First-principles data

According to HSE06, a substitutional Cu impurity at the Hg site (Cu_Hg) in Hg₂CdS₃ (space group Cmc2₁) (sublattice concentration 1/12) (remark: doubtful) has a net spin magnetization integrated over the cell of 1 Bohr magnetons.
At the r2SCAN+D3(BJ) level, a neutral O vacancy (next to 2 Ti and 2 V) in V4HfTiO10 (space group Amm2) (48-atom cell) shows a net spin magnetization integrated over the cell of 24 Bohr magnetons and a maximum site-projected spin moment of 1.608 Bohr magnetons.
At the LDA level, a substitutional H impurity at the O site (H_O) in tetragonal MoSrO₄ (x_H = 2.5%) shows a net spin magnetization integrated over the cell of 1 Bohr magnetons.
At the r2SCAN+rVV10 level, a neutral Cd vacancy (V_Cd) in hexagonal CdLiBO₃ (36-atom host supercell) shows a net spin magnetization integrated over the cell of 1.997 Bohr magnetons and a maximum site-projected spin moment of 0.509 Bohr magnetons.
At the optB88-vdW level, a substitutional Ba impurity at the La site (Ba_La) in Sn₂La₂O₇ (space group Fd3̄m) (sublattice concentration 1/8) (remark: doubtful: the moment doesn't fit the electron count, so bands are partly filled on this k-mesh) shows a net spin magnetization integrated over the cell of 0.758 Bohr magnetons and a maximum site-projected spin moment of 0.082 Bohr magnetons.
According to MS1, a substitutional N impurity at the Ge site (N_Ge) (site 2 of 2) in SnGe₂Si₉ (space group R3) (sublattice concentration 1/8) has a net spin magnetization integrated over the cell of 1 Bohr magnetons and a maximum site-projected spin moment of 0.292 Bohr magnetons.
At the PBEsol level, neutral interstitial Ta (Taᵢ) in Ta₃TiO₆ (space group R3̄) (40-atom host supercell) shows a net spin magnetization integrated over the cell of 0.998 Bohr magnetons and a maximum site-projected spin moment of 0.188 Bohr magnetons.
According to MS-B86bl, a substitutional Mo impurity at the Si site (Mo_Si) (site 2 of 2) in kyanite (Al₂SiO₅) (sublattice concentration 1/4) has a net spin magnetization integrated over the cell of 2.001 Bohr magnetons and a maximum site-projected spin moment of 1.588 Bohr magnetons.
At the SOGGA level, a substitutional Lu impurity at the Pb site (Lu_Pb) in alpha-PbO₂ (space group Pbcn) (sublattice concentration 1/16) shows a net spin magnetization integrated over the cell of 1.025 Bohr magnetons and a maximum site-projected spin moment of 0.215 Bohr magnetons.
At the r2SCAN level, neutral interstitial B (Bᵢ) in Sr₄NaB₃N₆ (space group Im3̄m) (28-atom host supercell) shows a net spin magnetization integrated over the cell of 1 Bohr magnetons and a maximum site-projected spin moment of 0.083 Bohr magnetons.
At the r2SCAN+D3(BJ)-ATM level, a neutral Cl vacancy (V_Cl) in IrMgRbCl₆ (space group P312) (27-atom host supercell) shows a net spin magnetization integrated over the cell of 1 Bohr magnetons and a maximum site-projected spin moment of 0.616 Bohr magnetons.
According to r2SCAN+rVV10, a substitutional Co impurity at the Hg site (Co_Hg) in coloradoite (HgTe) (sublattice concentration 1/16) has a net spin magnetization integrated over the cell of 2.926 Bohr magnetons and a maximum site-projected spin moment of 2.302 Bohr magnetons.